* initially bare Cu(111), then modified (added N: 6.1 per nm²), recoil ejection of N from the surface, kick along the outward normal to the N atom, which has 4 N-Cu bonds to the surface and lies 0.16 Å below the highest atom, 0.66 nm² cell at 0 K, one trajectory after a recoil of 6.124 eV: r2SCAN molecular dynamics spin moment inside the atomic spheres of the nitrogen at 5.98 fs 0.00 Bohr magnetons, spin moment inside the atomic spheres of the nitrogen at 12.76 fs 0.59 Bohr magnetons, spin moment inside the atomic spheres of the nitrogen at 19.92 fs 1.03 Bohr magnetons, spin moment inside the atomic spheres of the nitrogen at 31.91 fs 1.62 Bohr magnetons, spin moment inside the atomic spheres of the nitrogen at 47.44 fs 1.79 Bohr magnetons, spin moment inside the atomic spheres of the nitrogen at 64.29 fs 1.86 Bohr magnetons